Computed values

[PET-OMat-S (machine-learned potential)] cubic C1 Nd1 Rh3 (Pm-3m, cubic), +0.75% (001) biaxial strain: energy relative to the unstrained structure = 1.167 meV atom⁻¹, average of the two in-plane principal stresses (tension taken as positive) = 1.603 GPa
[DFT-LDA] monoclinic Cd1 Hg2 O6 Zn3 (Cm, monoclinic), -1.5% (100) biaxial strain: volume = 13.5 A^3/atom
[DFT-LDA] monoclinic N6 Ti1 Zr5 (C2/m, monoclinic), ε_[001] = +4.5%, uniaxial: volume = 11.4 A^3/atom
[r²SCAN] tetragonal Cs3 F5 Pt1 (P4/mbm, tetragonal): D_calc = 5.518 g/cm^3, average nearest-neighbor distance = 2.444 angstrom, unit cell dimension a = 7.911 angstrom, unit-cell parameter c = 6.624 angstrom, average Pt-site bond length (4 nearest neighbors) = 1.986 angstrom
[r²SCAN] tetragonal La1 Na1 O4 V1 (I4mm, tetragonal): mean density of states in a window of roughly ±0.2 eV centred on EF = 0.502 states/eV per atom, spin polarisation near the Fermi level = 99.30 %, largest on-site spin moment = 0.986 μ_B
[DFT-LDA] rhombohedral Hg2 Se1 Te1 (R-3m, rhombohedral), lattice parameters set to Pb2SeTe values: mean density of states in a window of roughly ±0.2 eV centred on EF = 0.686 states/eV per atom, ⟨vF⟩ = 4.500 10⁵ m/s
[optB88-vdW] cubic columbium carbide: mean density of states in a window of roughly ±0.2 eV centred on EF = 0.379 states/eV per atom, ⟨vF⟩ = 7.822 10⁵ m/s, Voigt–Reuss–Hill shear modulus = 198.1 GPa, modulus of elasticity (Hill average) = 485.6 GPa, elastic constant C11 = 645.3 GPa, elastic constant C12 = 120.2 GPa [expt.: shear modulus 182 GPa, Young's modulus 580 GPa, C11 620 GPa (rock salt, single crystal), C12 200 GPa (rock salt, single crystal)]
[PET-OMat-S (machine-learned potential)] tetragonal Cr1 N2 Nb1 (P4/mmm, tetragonal), ε_[100] = +3%, uniaxial: energy relative to the unstrained structure = 6.791 meV atom⁻¹, applied uniaxial stress (σ > 0 for tension) = 6.668 GPa
[GGA-PBE] trigonal As2 Ga3 P1 (P3m1, trigonal): D_calc = 4.748 g/cm^3, average nearest-neighbor distance = 2.433 angstrom, unit cell dimension a = 4.006 angstrom, unit-cell parameter c = 9.812 angstrom, average Ga-site bond length (4 nearest neighbors) = 2.454 angstrom
[WC] orthorhombic Pb2 S1 Se1 (Amm2, orthorhombic): hole eff. mass (directional harmonic avg.) = 0.215 m_e
[PBE+D3(BJ)] rhombohedral Hg1 Pb1 Se1 Te1 (R3m, rhombohedral) (remark: without LO-TO splitting): highest optical phonon frequency at Γ = 167 1/cm
[GGA-PBEsol] trigonal Co1 Pd1 (P3m1, trigonal), FM: volume = 12.7 A^3/atom
[MACE-MPA-0 (machine-learned potential)] orthorhombic Mg6 Se1 Te5 (Cmmm, orthorhombic), +2.4% (001) biaxial strain: volume = 26.7 A^3/atom
[MACE-MPA-0 (machine-learned potential)] orthorhombic Co1 Ni4 Si10 (Immm, orthorhombic), ε_[001] = +3%, uniaxial: energy relative to the unstrained structure = 5.786 meV atom⁻¹, applied uniaxial stress (σ > 0 for tension) = 4.620 GPa
[GGA-PBEsol] LuNi5 (P6/mmm), +2.4% biaxial strain in the (11-20) plane: magnetization M = 0.23 μB per atom
[PET-OMat-S+D3(BJ) (machine-learned potential)] HgZn3S4 (P3m1): Voigt–Reuss–Hill shear modulus = 27.28 GPa, modulus of elasticity (Hill average) = 72.39 GPa, elastic constant C11 = 101.5 GPa, elastic constant C12 = 52.24 GPa, elastic constant C13 = 47.18 GPa, elastic constant C33 = 134.8 GPa